{"compound": "SrMgPtAg", "space_group": "R3m", "method": "DFT (r2SCAN)", "Pt 5d electron count per atom (filled states)": 9.5, "DOS-weighted average of E − E_F over occupied Pt 5d states [eV]": -2.72, "Ag 4d electron count per atom (filled states)": 9.9, "DOS-weighted average of E − E_F over occupied Ag 4d states [eV]": -5.19}
{"compound": "RhPTe", "space_group": "P2_1/c", "method": "r2SCAN shifted to the HSE06 gap", "refractive index extrapolated to infinite wavelength": 4.41, "ε_∞": 19.5, "n(589 nm)": 5.02, "long-wavelength Δn": 0.323, "birefringence at 589 nm": 0.813, "photon energy hν at the 1 per micron onset of direct absorption [eV]": 1.07}